First-principles data

compound	symmetry	case	functional	reciprocal of the direction-averaged inverse hole effective mass [mₑ]	elastic strain energy [meV atom⁻¹]	avg. in-plane stress (+ = tension) [GPa]
lanthanum indium sulfide (LaInS2)	R-3m, no. 166	+3% (0001) biaxial strain	DFT-r2SCAN	0.386	11.54	2.106